1. polar orthorhombic HfO2 [Pca21], Sc substituting for Hf adjacent to F substituting for O, charge +1, spin 1/2, on the O site with 3 Hf at a mean 2.10 Å, about C1 symmetry, nucleus: O with 4 Hf at 2.14 to 2.24 Å, 2.69 Å from the atom with the most spin: HSE06 (remark: a lower, rearranged state exists; the electron may be partly the host's own) l = 1 component of the spin population in the atom's PAW sphere 0.022 electrons
2. O vacancy near an interface of the Hf0.5Zr0.5O2/SiO2/Si(001) stack, 1.0 Å into the amorphous SiO2 from interface 4, the lower (001) face of Si against SiO2, at a site bonded to 2 Si: HSE06 (remark: one site in one model) net spin moment, q = +2 0.00 μ_B, shortest Si···Si separation across the vacancy, charge state +2 3.24 Å
3. a-SiO2 (free OH areal density 1.4 nm⁻²), one impact of a neutral 25 eV Xe atom, incident along the normal, on a line that passes 0.34 Å from O 0.6 Å below the top and 1.46 Å from Si 1.2 Å below the top, slab at 0 K, at the moment of the greatest force on the projectile: RPBE on r²SCAN geometries (remark: not checked against measurements; one trajectory, not a mean; a learned potential made the glass) potential energy change ΔE_pot from the resting slab and far-off projectile 5.61 eV
4. dissociation of AlCl3* into AlCl2* and Cl* on the Al-terminated θ-CuAl2(001) surface precovered with 6.8 I atoms/nm², 1.46 nm² cell: optB88-vdW//rev-vdW-DF2 (remark: the same calculation in rev-vdW-DF2 missed its lab check on clean surfaces' barriers; the surface itself rearranges; the saddle has no imaginary mode on a rigid slab; the layer rearranges into a higher form than its reference, and a lower one may exist) transition-state energy relative to the adsorbed reactant 1.04 eV
5. amorphous In-Zn mixed oxide with a molar In-to-Zn ratio of 1:5, O atom (of a hydroxyl; neighbours Zn at 2.06 Å (which has 4 O), Zn at 2.14 Å (5 O), Zn at 2.15 Å (4 O); H at 0.976 Å; 0.98 Å from the defect) at interstitial H (charge -1; as a hydroxyl; nearest metals Zn at 2.4 Å, Zn at 2.5 Å, Zn at 2.7 Å, Zn at 2.8 Å and In at 2.8 Å): LAK on r²SCAN geometries (remark: such values missed their lab check; a learned potential made the glass; it may ionize in a larger cell; metals trap two of the electrons, and in HSE06 such forms are almost never as stable as charge +1; includes a lasting rearrangement of the glass) ¹⁷O quadrupolar coupling constant C_Q -6.28 MHz, quadrupolar asymmetry parameter η_Q 0.43
6. gas-phase dissociative electron attachment e⁻ + NbF5(PMe3) → NbF4(PMe3)⁻ + F: ωB97M-V//ωB97X-D3(BJ) (remark: not checked against measurements) 0 K thermochemical limit for the reaction 4.37 eV
7. [Zr(C4H4O4)(OH)2(H2O)2] species in an aqueous medium, distorted octahedral, singlet, ligand bound by 2 carboxyl O; ligand, in any protonation state: succinate: B3LYP-D4/C-PCM with no outer waters bond distance from zirconium to the nearest carboxyl oxygen of the ligand 2.090 Å, length of the longest zirconium–carboxyl oxygen bond 2.122 Å, Zr–OH bond length 1.976 Å, shortest Zr–O(water) distance 2.284 Å, longest Zr–OH2 bond length 2.352 Å
8. α-Al2O3 [R-3c], Mg substituting for Al adjacent to Hf substituting for Al, charge +1, spin 1/2, about C1 symmetry, nucleus: O with 3 Al at 1.86 to 1.95 Å and 1 Mg at 2.10 Å, 2.71 Å from the atom with the most spin: r²SCAN on HSE06 geometries (remark: in a test radical the isotropic part was over 25% off the all-electron value) ¹⁷O isotropic hyperfine coupling constant -4.08 MHz, anisotropic ¹⁷O hyperfine coupling constant b (A∥ = a + 2b) -4.99 MHz
9. C [Fd-3m], single vacancy adjacent to a Mg substitutional, charge +1, spin 3/2, about C2h symmetry: HSE06 (remark: a state with opposed spins is lower; the ground state is unsure) integrated spin density summed over all C sites 2.85 electrons, integrated spin density summed over all Mg sites 0.15 electrons
10. a single Hf adatom on bare RuAl(110): RPBE (remark: the same calculation in r2SCAN+rVV10 missed its lab check on metal adatoms) atomic adsorption energy with respect to the isolated atom (negative means binding) -6.268 eV
11. aqueous cleavage of the Si-Si bond of SiH(OSiH3)2-SiH3 (a cluster model of silicon's native oxide) by acid hydrolysis with H3O⁺, 3 further explicit waters, etchant at 1 mol/L, direct path with no adduct: LC-ωPBE-D3(BJ)/SMD//B3LYP-D4 (remark: this method missed its lab check; probably too high, as the hydronium must stay beside the bond) Gibbs free energy of the reactant complex relative to the separated reactants at 25 °C 42.9 kJ mol⁻¹, Gibbs free energy of the transition state (Si–O formation, Si–Si cleavage and 2 H transfers) relative to the separated reactants at 25 °C 168.9 kJ mol⁻¹, relative Gibbs energy of the post-reaction complex (25 °C, separated reactants as zero) -64.3 kJ mol⁻¹
12. additional magnesium atom in the amorphous Y2O3 matrix, charge +2, mean over cells: PBEsol on r²SCAN geometries (remark: not checked against measurements; a learned potential made the glass) migration barrier over 10 Å from the lowest-energy site 3.19 eV
13. beta-Ga2O3 [C2/m], Ga vacancy defect adjacent to Ca substituting for Ga, on the Ga site with 4 O neighbours at a mean 1.84 Å and the Ga site with 6 O neighbours at a mean 2.00 Å, net spin 0 μB at charge -2 and 1 μB at charge -3, in a metastable form at charge -2: HSE06 (remark: one charge is never the lowest (negative U); may be a broken-symmetry spin state; the pair isn't bound at some charges; an unsure charge correction; the host also self-traps holes; such energies were too low in their lab check) vertical emission energy for radiative capture of a hole by the defect in charge state -3 0.60 eV, vertical excitation energy from the VBM to the defect level, initial charge state -2 3.02 eV
14. gaseous Cr(CO)4(NCMe), name: (acetonitrile)tetracarbonylchromium: r²SCAN-D4//ωB97X-D3(BJ) (remark: not checked against measurements) E(neutral) − E(anion) at the rearranged anion geometry 2.11 eV
15. HfO4Zr [Pc], O vacancy defect adjacent to Mg substituting for Hf, on the O site with 2 Hf + 1 Zr neighbours at a mean 2.11 Å, net spin 0 μB at charge 0 and 1 μB at charge -1: HSE06 (remark: such energies were too low in their lab check) E_em for electron capture at q = 0 (vertical, if radiative) 0.11 eV, vertical photoionisation energy for electron release from charge state -1 2.34 eV
16. the reaction Al(CH3)2Cl* → Al(CH3)2* + Cl* on Al-terminated γ-TiAl(110) precovered with 17.5 Al per nm², 1.37 nm² cell: r²SCAN+rVV10//rev-vdW-DF2 (remark: the same calculation in rev-vdW-DF2 missed its lab check on clean surfaces' barriers; the slab's lower magnetic state isn't used) E_a,app (from the gas-phase reactant) -0.81 eV, transition-state destabilisation relative to the clean surface, both energies referenced to the gas (positive = less stable) 0.43 eV
17. O-substituted wurtzite AlN (anion-site fraction 6.25%) with compensating cation vacancies (cation-site fraction 2.08%), (0001) film at -2% biaxial strain, Al47N45O3 cell, uniform polarization reversal through the layered hexagonal structure: r²SCAN+rVV10 V‡ per cation site 18.02 Å^3, c/a at the transition state 1.479, theoretical band gap (at the transition state) 4.38 eV
18. a-InGaZnO (In:Ga:Zn = 2:1:3), O atom (bonded to 2 In and 1 Ga; to 3 In and 1 Ga without the defect; 3.59 Å from the defect) at an O vacancy holding two H (charge +2; as one H on metal and a hydroxyl; the missing O was bonded to 1 Ga and 3 Zn; nearest metals Zn at 1.9 Å, Zn at 2.0 Å, Zn at 2.3 Å, Ga at 3.1 Å and Zn at 3.4 Å): HSE06 on r²SCAN geometries (remark: such values missed their lab check; a learned potential made the glass; the sign means little, as η is near 1) ¹⁷O quadrupolar coupling constant C_Q 4.73 MHz
19. Mo3Si [Pm-3n], In substituting for Mo: RPBE on r²SCAN geometries (remark: not checked against measurements) dissolution energy of In with elemental bulk In and Mo as reference states 3.32 eV
20. amorphous In-Ga mixed oxide with a molar In-to-Ga ratio of 1:5, O atom (neighbours Ga at 1.86 Å (which has 4 O), Ga at 1.87 Å (4 O), In at 2.17 Å (6 O)), defect-free, quenched sample 8: r²SCAN (remark: not checked against measurements; a learned potential made the glass) initial-state O 1s core-level binding energy shift relative to the O average in the defect-free film -0.36 eV
21. GaClF2 + HCl → GaCl2F + HF protolysis transition state in the gas phase, singlet path: ωB97X-D3(BJ) interatomic distance R(Ga-F) of the cleaving bond 1.86 Å, Ga-F Mayer bond order (breaking bond) 0.69, interatomic distance R(H-Cl) of the cleaving bond 1.44 Å, H-Cl Mayer bond order (breaking bond) 0.66, Ga···Cl separation in the nascent bond 2.38 Å, Mayer bond order of the forming Ga-Cl bond 0.56
22. interstitial O near the interface of amorphous HfO2 on amorphous InGaZnO4, 1.6 Å into the amorphous InGaZnO4 from interface 1, bonded to 1 In + 1 O + 1 Zn at charge 0, bonded to 1 Hf + 1 In + 1 Zn at charge -2: TASK (remark: one site in one model; a metastable level in HSE06; the glass itself may hold the carrier; includes a wider rearrangement of the stack; not converged with the cell's size; the same calculation in HSE06 missed its lab check) (-1/-2) charge transition level above the VBM of amorphous InGaZnO4 0.79 eV
23. amorphous Ga-Zn mixed oxide with a molar Ga-to-Zn ratio of 5:1, O atom (bonded to 3 Ga at 1.83 to 1.94 Å), defect-free, quenched sample 8: r²SCAN (remark: such values missed their lab check; a learned potential made the glass; the sign means little, as η is near 1) ¹⁷O quadrupolar coupling constant C_Q -5.23 MHz, quadrupolar asymmetry parameter η_Q 0.91
24. gaseous WCl4(NH2), name: amidotetrachlorotungsten: G0W0@ωB97X-D3(BJ)//ωB97X-D3(BJ) (remark: not checked against measurements) ionization energy of occupied level 19, counted from the highest, degenerate levels grouped 25.3 eV, ionization energy of occupied level 20, counted from the highest, degenerate levels grouped 27.6 eV